DFT results

Crystal & Case & Functional & Remark & V_O filling energy per ½N$_2$ (charge 0 vacant, -1 occupied, ε$_F$ at the CBM, negative if energy is released) [eV] & V_O filling energy per ½N$_2$ (charge +2 vacant, -1 occupied, ε$_F$ at the CBM, negative if energy is released) [eV] \\
\hline
N on O's site in amorphous InGaZnO4 & at an O site originally bonded to In at 2.05 Å, In at 2.06 Å, In at 2.12 Å & HSE06 (relaxed in HSE06) & a learned potential made the glass; not checked against measurements, and a related check on crystals missed; one site in one model & 0.74 & 0.82 \\